orthorhombic AlAm₃O₆ [No. 36] | r²SCAN | absolute local spin moment on Am including SOC 5.19 μB | total spin mag. moment incl. SO coupling 17.54 μB per formula unit